First-principles data

Crystal  Space group  Theory  Result
ZrRuIrGa  F-43m  r²SCAN  C_abs/V of a small sphere in water (400–700 nm) 8.2 μm²/μm³; C_abs/V of a small sphere in water (700–1350 nm) 2.4 μm²/μm³
MnO3V-I  -  r2SCAN+U  C44 60.0 GPa; C55 55.7 GPa; C66 86.1 GPa; C14 8.6 GPa; C15 -16.9 GPa; C16 4.1 GPa
Ba2CuGe4Pt3  P-4m2, #115  r²SCAN  per-atom electron population of the occupied Ba(5p) states 6.0; occupied Ba 5p band centre relative to EF -13.10 eV; per-atom electron population of the occupied Pt(5d) states 9.0; occupied Pt 5d band centre relative to EF -3.52 eV; per-atom electron population of the occupied Cu(3d) states 9.7; occupied Cu 3d band centre relative to EF -3.05 eV
CdCl6KRb3  R-3c, #167  HSE06  computed bandgap energy 5.54 eV